Calculated properties

Task: estimate the HISS result for Al on Si's site next to interstitial H in α-quartz SiO2 [P3221] (net spin 0 μB at charge 0 and 1 μB at charge -1) (remark: one charge is never the lowest (negative U); from an extrapolated curve; such values missed their lab check).
Answer: reorganisation energy λ for q = -1, starting at the q = 0 equilibrium geometry 3.94 eV

Task: estimate the DD-r2SCAN result for a vacancy of N next to interstitial H in β-Si3N4 [P63/m] (on the N site with 3 Si neighbours at a mean 1.74 Å, net spin 1 μB at charge -1 and 0 μB at charge -2, in a metastable form at charge -1) (remark: one charge is never the lowest (negative U); such values missed their lab check).
Answer: reorganisation energy λ for q = -1, starting at the q = -2 equilibrium geometry 1.06 eV, mean number of phonons emitted (Huang–Rhys factor) on relaxing in charge state -1 from the charge -2 geometry 20, effective phonon energy at charge -1, -1/-2 configuration coordinate 45 meV, reorganisation energy λ for q = -2, starting at the q = -1 equilibrium geometry 1.13 eV, mean number of phonons emitted (Huang–Rhys factor) on relaxing in charge state -2 from the charge -1 geometry 19 and effective phonon energy at charge -2, -1/-2 configuration coordinate 53 meV

Q: What does r²SCAN give for a lithium atom occupying an aluminum lattice site (Li_Al) in alpha-Al2O3 (total spin moment of 0 μB in the 0 charge state and 1 μB in the -1 charge state) (remark: the spin is unsure; less sure for a partly filled level; such values missed their lab check)?
A: The reorganisation energy λ for q = -1, starting at the q = 0 equilibrium geometry is 5.06 eV.

Task: estimate the HISS result for Cl on O's site in Cu2O [Pn-3m] (net spin 1 μB at charge 0 and 0 μB at charge -1, in a metastable form at charge 0) (remark: it has rearranged away from the named sites; one charge is never the lowest (negative U); such values missed their lab check).
Answer: reorganisation energy λ for q = 0, starting at the q = -1 equilibrium geometry 0.41 eV and reorganisation energy λ for q = -1, starting at the q = 0 equilibrium geometry 0.32 eV

Q: What does HSE06 give for a vanadium atom occupying a hafnium lattice site in hafnon (HfSiO4) (total spin moment of 0 μB in the +1 charge state and 1 μB in the 0 charge state) (remark: such values missed their lab check)?
A: The reorganisation energy λ for q = +1, starting at the q = 0 equilibrium geometry is 0.81 eV, the mean number of phonons emitted (Huang–Rhys factor) on relaxing in charge state +1 from the charge 0 geometry is 16, the effective phonon energy at charge +1, +1/0 configuration coordinate is 39 meV, the reorganisation energy λ for q = 0, starting at the q = +1 equilibrium geometry is 0.87 eV, the mean number of phonons emitted (Huang–Rhys factor) on relaxing in charge state 0 from the charge +1 geometry is 17 and the effective phonon energy at charge 0, +1/0 configuration coordinate is 40 meV.

Q: What does HSE06 give for a tungsten interstitial defect (W_i) in zinc-blende GaAs [F-43m] (total spin moment of 1 μB in the +1 charge state and 0 μB in the 0 charge state) (remark: such values missed their lab check)?
A: The reorganisation energy λ for q = +1, starting at the q = 0 equilibrium geometry is 0.18 eV, the mean number of phonons emitted (Huang–Rhys factor) on relaxing in charge state +1 from the charge 0 geometry is 15, the effective phonon energy at charge +1, +1/0 configuration coordinate is 12 meV, the reorganisation energy λ for q = 0, starting at the q = +1 equilibrium geometry is 0.17 eV, the mean number of phonons emitted (Huang–Rhys factor) on relaxing in charge state 0 from the charge +1 geometry is 12 and the effective phonon energy at charge 0, +1/0 configuration coordinate is 13 meV.

Q: What does r²SCAN give for a nitrogen atom occupying a carbon lattice site complexed with a nitrogen interstitial defect (N_C–N_i) in 4H-SiC (k-type C site, M = 1 μB (q = +1), M = 0 μB (q = 0), metastable structure at q = 0) (remark: it has rearranged away from the named sites; such values missed their lab check)?
A: The reorganisation energy λ for q = +1, starting at the q = 0 equilibrium geometry is 1.09 eV, the mean number of phonons emitted (Huang–Rhys factor) on relaxing in charge state +1 from the charge 0 geometry is 22, the effective phonon energy at charge +1, +1/0 configuration coordinate is 48 meV, the reorganisation energy λ for q = 0, starting at the q = +1 equilibrium geometry is 0.93 eV, the mean number of phonons emitted (Huang–Rhys factor) on relaxing in charge state 0 from the charge +1 geometry is 16 and the effective phonon energy at charge 0, +1/0 configuration coordinate is 56 meV.

Task: estimate the DD-r2SCAN result for an indium atom occupying a hafnium lattice site complexed with a niobium atom occupying a hafnium lattice site (In_Hf–Nb_Hf) in m-HfO2 (total spin moment of 1 μB in the -1 charge state and 2 μB in the -2 charge state, with a metastable structure in the -1 charge state) (remark: the pair isn't bound at some charges; such values missed their lab check).
Answer: reorganisation energy λ for q = -1, starting at the q = -2 equilibrium geometry 0.96 eV, mean number of phonons emitted (Huang–Rhys factor) on relaxing in charge state -1 from the charge -2 geometry 16, effective phonon energy at charge -1, -1/-2 configuration coordinate 53 meV, reorganisation energy λ for q = -2, starting at the q = -1 equilibrium geometry 0.94 eV, mean number of phonons emitted (Huang–Rhys factor) on relaxing in charge state -2 from the charge -1 geometry 16 and effective phonon energy at charge -2, -1/-2 configuration coordinate 51 meV

Task: estimate the DD-r2SCAN result for a technetium atom occupying an indium lattice site (Tc_In) in c-In2O3 (In site with 6 O ligands, mean bond length 2.19 Å, net spin moment 2 μB when the charge is +2 and 3 μB when it is +1, metastable geometry at charge +1) (remark: such values missed their lab check).
Answer: reorganisation energy λ for q = +2, starting at the q = +1 equilibrium geometry 1.12 eV, mean number of phonons emitted (Huang–Rhys factor) on relaxing in charge state +2 from the charge +1 geometry 26, effective phonon energy at charge +2, +2/+1 configuration coordinate 40 meV, reorganisation energy λ for q = +1, starting at the q = +2 equilibrium geometry 1.28 eV, mean number of phonons emitted (Huang–Rhys factor) on relaxing in charge state +1 from the charge +2 geometry 30 and effective phonon energy at charge +1, +2/+1 configuration coordinate 39 meV

Q: What does r²SCAN give for a scandium atom occupying a hafnium lattice site complexed with the oxygen vacancy (Sc_Hf–V_O) in ZrHfO4 [Pc] (O site, 2 Hf + 2 Zr neighbours at a mean 2.19 Å, net moment 0 μB at charge -1 and 1 μB at charge -2) (remark: the pair isn't bound at some charges; from an extrapolated curve; such values missed their lab check)?
A: The reorganisation energy λ for q = -2, starting at the q = -1 equilibrium geometry is 0.60 eV and the mean number of phonons emitted (Huang–Rhys factor) on relaxing in charge state -2 from the charge -1 geometry is 14.

Q: What does DD-r2SCAN give for a platinum atom occupying a gallium lattice site (Pt_Ga) in zinc-blende GaP [F-43m] (total spin moment of 0 μB in the -1 charge state and 1 μB in the -2 charge state) (remark: the spin is unsure; a lower electronic state was found; such values missed their lab check)?
A: The reorganisation energy λ for q = -1, starting at the q = -2 equilibrium geometry is 0.29 eV, the mean number of phonons emitted (Huang–Rhys factor) on relaxing in charge state -1 from the charge -2 geometry is 20, the effective phonon energy at charge -1, -1/-2 configuration coordinate is 13 meV, the reorganisation energy λ for q = -2, starting at the q = -1 equilibrium geometry is 0.21 eV, the mean number of phonons emitted (Huang–Rhys factor) on relaxing in charge state -2 from the charge -1 geometry is 18 and the effective phonon energy at charge -2, -1/-2 configuration coordinate is 11 meV.

Q: What does HISS give for a hafnium atom occupying an yttrium lattice site (Hf_Y) in cubic Y2O3 [Ia-3] (Y site with 6 O ligands, mean bond length 2.28 Å, net spin moment 0 μB when the charge is +1 and 1 μB when it is 0, metastable geometry at charge +1) (remark: such values missed their lab check)?
A: The reorganisation energy λ for q = +1, starting at the q = 0 equilibrium geometry is 1.41 eV, the mean number of phonons emitted (Huang–Rhys factor) on relaxing in charge state +1 from the charge 0 geometry is 36, the effective phonon energy at charge +1, +1/0 configuration coordinate is 34 meV and the effective phonon energy at charge 0, +1/0 configuration coordinate is 34 meV.

Task: estimate the DD-r2SCAN result for a phosphorus atom occupying a nitrogen lattice site complexed with a hydrogen interstitial defect (P_N–H_i) in wurtzite GaN [P6_3mc] (total spin moment of 1 μB in the 0 charge state and 0 μB in the -1 charge state, with a metastable structure in the -1 charge state) (remark: one charge is never the lowest (negative U); such values missed their lab check).
Answer: reorganisation energy λ for q = 0, starting at the q = -1 equilibrium geometry 1.06 eV, mean number of phonons emitted (Huang–Rhys factor) on relaxing in charge state 0 from the charge -1 geometry 24, effective phonon energy at charge 0, 0/-1 configuration coordinate 41 meV, reorganisation energy λ for q = -1, starting at the q = 0 equilibrium geometry 1.41 eV, mean number of phonons emitted (Huang–Rhys factor) on relaxing in charge state -1 from the charge 0 geometry 26 and effective phonon energy at charge -1, 0/-1 configuration coordinate 53 meV

Task: estimate the DD-r2SCAN result for a gallium-on-zinc antisite defect complexed with the zinc vacancy (Ga_Zn–V_Zn) in ZnGaInO4 [P2/m] (ordered cation arrangement, net magnetization 1 μB (q = +2), 0 μB (q = +1)) (remark: one charge is never the lowest (negative U); such values missed their lab check).
Answer: reorganisation energy λ for q = +2, starting at the q = +1 equilibrium geometry 1.46 eV, mean number of phonons emitted (Huang–Rhys factor) on relaxing in charge state +2 from the charge +1 geometry 40, effective phonon energy at charge +2, +2/+1 configuration coordinate 33 meV, reorganisation energy λ for q = +1, starting at the q = +2 equilibrium geometry 1.64 eV, mean number of phonons emitted (Huang–Rhys factor) on relaxing in charge state +1 from the charge +2 geometry 42 and effective phonon energy at charge +1, +2/+1 configuration coordinate 36 meV

Q: What does r²SCAN give for substitutional rhodium (Rh_C) in cubic diamond (C) (total spin moment of 0 μB in the +1 charge state and 1 μB in the 0 charge state) (remark: such values missed their lab check)?
A: The reorganisation energy λ for q = +1, starting at the q = 0 equilibrium geometry is 0.30 eV, the mean number of phonons emitted (Huang–Rhys factor) on relaxing in charge state +1 from the charge 0 geometry is 8.1, the effective phonon energy at charge +1, +1/0 configuration coordinate is 37 meV, the reorganisation energy λ for q = 0, starting at the q = +1 equilibrium geometry is 0.26 eV, the mean number of phonons emitted (Huang–Rhys factor) on relaxing in charge state 0 from the charge +1 geometry is 7.4 and the effective phonon energy at charge 0, +1/0 configuration coordinate is 35 meV.

Task: estimate the HISS result for a carbon atom occupying an oxygen lattice site (C_O) in hexagonal La2O3 [P-3m1] (total spin moment of 2 μB in the +2 charge state and 1 μB in the +1 charge state) (remark: one charge is never the lowest (negative U); such values missed their lab check).
Answer: reorganisation energy λ for q = +2, starting at the q = +1 equilibrium geometry 1.09 eV, mean number of phonons emitted (Huang–Rhys factor) on relaxing in charge state +2 from the charge +1 geometry 36, effective phonon energy at charge +2, +2/+1 configuration coordinate 26 meV, reorganisation energy λ for q = +1, starting at the q = +2 equilibrium geometry 1.09 eV, mean number of phonons emitted (Huang–Rhys factor) on relaxing in charge state +1 from the charge +2 geometry 36 and effective phonon energy at charge +1, +2/+1 configuration coordinate 25 meV

Task: estimate the r²SCAN result for an antimony atom occupying a nitrogen lattice site (Sb_N) in wurtzite AlN [P6_3mc] (total spin moment of 0 μB in the 0 charge state and 1 μB in the -1 charge state) (remark: one charge would lose its carrier to a band; such values missed their lab check).
Answer: reorganisation energy λ for q = 0, starting at the q = -1 equilibrium geometry 1.30 eV, mean number of phonons emitted (Huang–Rhys factor) on relaxing in charge state 0 from the charge -1 geometry 29, effective phonon energy at charge 0, 0/-1 configuration coordinate 41 meV, effective phonon energy at charge -1, 0/-1 configuration coordinate 42 meV and PL FWHM (0 K, hole capture, initial charge -1) 0.61 eV

Q: What does HISS give for substitutional zinc complexed with the silicon self-interstitial (Zn_Si–Si_i) in Si-I (total spin moment of 1 μB in the +1 charge state and 0 μB in the 0 charge state) (remark: it has rearranged away from the named sites; such values missed their lab check)?
A: The reorganisation energy λ for q = +1, starting at the q = 0 equilibrium geometry is 0.01 eV, the mean number of phonons emitted (Huang–Rhys factor) on relaxing in charge state +1 from the charge 0 geometry is 0.29, the effective phonon energy at charge +1, +1/0 configuration coordinate is 36 meV, the reorganisation energy λ for q = 0, starting at the q = +1 equilibrium geometry is 0.01 eV, the mean number of phonons emitted (Huang–Rhys factor) on relaxing in charge state 0 from the charge +1 geometry is 0.29 and the effective phonon energy at charge 0, +1/0 configuration coordinate is 36 meV.

Task: estimate the r²SCAN result for a titanium atom occupying a zinc lattice site (Ti_Zn) in cubic ZnS (total spin moment of 1 μB in the +1 charge state and 2 μB in the 0 charge state) (remark: such values missed their lab check).
Answer: reorganisation energy λ for q = +1, starting at the q = 0 equilibrium geometry 0.33 eV, mean number of phonons emitted (Huang–Rhys factor) on relaxing in charge state +1 from the charge 0 geometry 10, effective phonon energy at charge +1, +1/0 configuration coordinate 29 meV, reorganisation energy λ for q = 0, starting at the q = +1 equilibrium geometry 0.33 eV, mean number of phonons emitted (Huang–Rhys factor) on relaxing in charge state 0 from the charge +1 geometry 10 and effective phonon energy at charge 0, +1/0 configuration coordinate 29 meV

Q: What does HISS give for a calcium atom occupying a gallium lattice site complexed with the oxygen vacancy (Ca_Ga–V_O) in monoclinic Ga2O3 (Ga site: 4-fold O coordination, mean distance 1.84 Å, O site: 3-fold Ga coordination, mean distance 1.91 Å, net moment 1 μB (q = +2) and 0 μB (q = +1), metastable geometry for q = +1) (remark: such values missed their lab check)?
A: The reorganisation energy λ for q = +2, starting at the q = +1 equilibrium geometry is 1.41 eV, the mean number of phonons emitted (Huang–Rhys factor) on relaxing in charge state +2 from the charge +1 geometry is 39, the effective phonon energy at charge +2, +2/+1 configuration coordinate is 31 meV, the reorganisation energy λ for q = +1, starting at the q = +2 equilibrium geometry is 1.57 eV, the mean number of phonons emitted (Huang–Rhys factor) on relaxing in charge state +1 from the charge +2 geometry is 38 and the effective phonon energy at charge +1, +2/+1 configuration coordinate is 37 meV.

Q: What does DD-r2SCAN give for a nitrogen atom occupying an oxygen lattice site (N_O) in rutile GeO2 [P4_2/mnm] (total spin moment of 0 μB in the +3 charge state and 1 μB in the +2 charge state) (remark: it has rearranged away from the named sites; one charge is never the lowest (negative U); the same atoms are lower as another defect; a lower electronic state was found; from an extrapolated curve; such values missed their lab check)?
A: The reorganisation energy λ for q = +2, starting at the q = +3 equilibrium geometry is 5.35 eV.

Task: estimate the HSE06 result for a sulfur atom occupying an oxygen lattice site (S_O) in tetragonal rutile SnO2 (total spin moment of 0 μB in the +6 charge state and 1 μB in the +5 charge state, with a metastable structure in the +5 charge state) (remark: it has rearranged away from the named sites; one charge is never the lowest (negative U); the same atoms are lower as another defect; an unsure charge correction; such values missed their lab check).
Answer: reorganisation energy λ for q = +6, starting at the q = +5 equilibrium geometry 2.81 eV

Q: What does HSE06 give for Al on Ge's site next to S on Ge's site in diamond-cubic Ge [Fd-3m] (net spin 1 μB at charge 0 and 0 μB at charge -1) (remark: it has rearranged away from the named sites; such values missed their lab check)?
A: The reorganisation energy λ for q = -1, starting at the q = 0 equilibrium geometry is 0.26 eV.

Q: What does r²SCAN give for a selenium atom occupying an oxygen lattice site (Se_O) in monoclinic ZrO2 [P2_1/c] (O site in a shell of 3 Zr, mean radius 2.09 Å, charge states 0 and -1 with net moments of 0 μB and 1 μB respectively) (remark: one charge would lose its carrier to a band; from an extrapolated curve; such values missed their lab check)?
A: The reorganisation energy λ for q = -1, starting at the q = 0 equilibrium geometry is 0.47 eV and the mean number of phonons emitted (Huang–Rhys factor) on relaxing in charge state -1 from the charge 0 geometry is 11.

Q: What does DD-r2SCAN give for a titanium atom occupying a boron lattice site (Ti_B) in c-BAs (total spin moment of 0 μB in the +1 charge state and 1 μB in the 0 charge state, with a metastable structure in the +1 charge state) (remark: such values missed their lab check)?
A: The reorganisation energy λ for q = +1, starting at the q = 0 equilibrium geometry is 0.04 eV, the mean number of phonons emitted (Huang–Rhys factor) on relaxing in charge state +1 from the charge 0 geometry is 1.2, the effective phonon energy at charge +1, +1/0 configuration coordinate is 30 meV, the reorganisation energy λ for q = 0, starting at the q = +1 equilibrium geometry is 0.04 eV, the mean number of phonons emitted (Huang–Rhys factor) on relaxing in charge state 0 from the charge +1 geometry is 1.2 and the effective phonon energy at charge 0, +1/0 configuration coordinate is 30 meV.

Task: estimate the DD-r2SCAN result for B on N's site in h-BN [P63/mmc] (net spin 1 μB at charge +1 and 0 μB at charge 0) (remark: such values missed their lab check).
Answer: reorganisation energy λ for q = +1, starting at the q = 0 equilibrium geometry 0.71 eV and reorganisation energy λ for q = 0, starting at the q = +1 equilibrium geometry 1.64 eV

Q: What does r²SCAN give for a chromium atom occupying a titanium lattice site (Cr_Ti) in anatase TiO2 [I4_1/amd] (total spin moment of 1 μB in the +3 charge state and 2 μB in the +2 charge state) (remark: the same atoms are lower as another defect; the spin is unsure; a lower electronic state was found; such values missed their lab check)?
A: The reorganisation energy λ for q = +3, starting at the q = +2 equilibrium geometry is 0.77 eV, the mean number of phonons emitted (Huang–Rhys factor) on relaxing in charge state +3 from the charge +2 geometry is 19, the effective phonon energy at charge +3, +3/+2 configuration coordinate is 32 meV, the reorganisation energy λ for q = +2, starting at the q = +3 equilibrium geometry is 0.94 eV, the mean number of phonons emitted (Huang–Rhys factor) on relaxing in charge state +2 from the charge +3 geometry is 23 and the effective phonon energy at charge +2, +3/+2 configuration coordinate is 34 meV.